Calculated properties

compound  case  method  remark  total electron-impact ionization cross section at 8 eV [Å²]  total electron-impact ionization cross section at 10 eV [Å²]  total electron-impact ionization cross section at 12 eV [Å²]  total electron-impact ionization cross section at 15 eV [Å²]  total electron-impact ionization cross section at 20 eV [Å²]  total electron-impact ionization cross section at 30 eV [Å²]
gaseous Cu(nacnac)(N2)  name: (N,N'-dimethyl-2,4-pentanediiminato)(dinitrogen)copper  binary-encounter-Bethe (BEB) theory on G0W0 levels//ωB97X-D3(BJ)  not checked against measurements  0.386  1.29  2.50  5.08  11.1  20.4
gaseous AlH(AsH3)  name: (arsine)hydridoaluminium  binary-encounter-Bethe (BEB) theory on G0W0 levels//ωB97X-D3(BJ)  not checked against measurements  0.224  1.21  2.37  4.15  6.82  9.56
gaseous TaCl(NMe2)  name: chloro(dimethylamido)tantalum  binary-encounter-Bethe (BEB) theory on G0W0 levels//ωB97X-D3(BJ)  not checked against measurements; a ground state's spin is unsure; spin-contaminated  0.606  1.70  2.89  5.27  9.24  14.4
gaseous Ir(EtCp)(cod)  name: (1,5-cyclooctadiene)(ethylcyclopentadienyl)iridium  binary-encounter-Bethe (BEB) theory on G0W0 levels//ωB97X-D3(BJ)  not checked against measurements  0.354  2.12  4.83  10.7  21.4  36.2